Computed values

We ran r2SCAN with HSE06 band edges on Mg_Al in Sr6Y2Al4O15 (C2) (4c site (0.19, 0.05, 0.76)) and found that its zero phonon line (electron capture at charge 0) is 4.39 eV, its relaxation energy (electron capture at charge 0) is 1.48 eV, its mean phonon energy (electron capture at charge 0) is 53 meV, its lower bound on the Huang Rhys factor (electron capture at charge 0) is 27.8, its classical barrier to nonradiative capture (electron capture at charge 0) is 1.43 eV and its emission peak if radiative (electron capture at charge 0) is 2.91 eV.
We ran DFT-r2SCAN on the (001) surface of Cu3SnF8 (C222) (ending in half a plane of CuF2 over Cu) and found that its work function is 5.2 eV.
We ran r2SCAN+U on Magnéli phase trivanadium pentoxide (P2/c) and found that its formation energy is -2.5 eV/atom. In the lab, it shows a formation enthalpy of -1933 kJ/mol (298 K).
When an isolated Ba solute atom in rock-salt tin monotelluride (Fm-3m) is calculated with r2SCAN+rVV10 (remark: it replaces Sn; with a chemical potential of -0.49 eV for the replaced atom), the heat of solution from its element is -3.47 eV.
We ran DFT-r2SCAN on the Nd2CdGe2 (110) surface (P4/mbm) (terminated by a half-occupied layer of Cd over Nd) and found that its surface energy is 1.1 J/m2.
When neutral Va_Ru in RuGa3 (P42/mnm) (Ru-rich growth conditions) is calculated with DFT-r2SCAN, the change of net moment is 0.0 μB.
We ran r2SCAN+rVV10 with HSE06 band edges on O on Te's site in K2Te3 (Pnma) (site 4c at 0.24 0.25 0.79) (remark: further charges may be stable) and found that its transition level above valence band (+1/0) is 0.28 eV, its transition level below conduction band (+1/0) is 0.99 eV, its transition level above valence band (0/-2) is 0.94 eV and its transition level below conduction band (0/-2) is 0.33 eV.
We ran DD-RSH-CAM on Cs_Cd in CsCdP3O9 (Pnma) (remark: further charges may be stable) and found that its transition level above valence band (0/-1) is 2.79 eV and its transition level below conduction band (0/-1) is 6.77 eV.
We ran DFT-r2SCAN on the Si_Sc-Va_Sc complex in C-type scandium(III) oxide (remark: the host may rearrange around Si_Sc–v_Sc(+2); the host may rearrange around v_Sc(+1)) and found that its binding energy (positive if they attract) (Si_Sc(+1) + v_Sc(+1) → Si_Sc–v_Sc(+2)) is 0.89 eV.
We ran DFT-r2SCAN on B on Si's site next to interstitial Cu in alpha-quartz SiO2 (P3221) (remark: the host may rearrange around B_Si–Cu_i(-2)) and found that its transition level above valence band (0/-2) is 5.70 eV.
We ran DFT-HSE06 on F_i in tetragonal lanthanum oxide fluoride (remark: further charges may be stable) and found that its transition level above valence band (0/-1) is 0.69 eV and its transition level below conduction band (0/-1) is 5.67 eV.
When the SrCaLaBiO6 (010) surface (Pc) (terminated by O over O and LaO) is calculated with DFT-r2SCAN, the outer atoms move out from slab middle (O) is -0.43 Å.
We ran DFT-r2SCAN on the ordered CuGaTe0.5S1.5 (20-1) surface (C2) (terminated by Cu over S and, on the other side, terminated by S over Ga) and found that its mean surface energy is 0.44 J/m² and its mean tensile surface stress averaged over directions is -0.3 N/m.
We ran DFT-r2SCAN on the (010) surface of KNaCuSi4O10 (P-1) (ending in O over O) and found that its moment within spheres of topmost atoms (Cu) is 0.62 μB.
When N_O in magnesite (magnesium carbonate) (R-3c) (defect formation energy minimized over growth conditions) is calculated with r2SCAN with HSE06 band edges (remark: further charges may be stable), the formation energy with Fermi level in mid gap is 2.88 eV.
We ran r2SCAN+rVV10 on the C6H6Cl2FeN2S2 (001) surface (C2/c) (terminated by S over H, from the bulk band edges) and found that its ionization potential is 3.7 eV.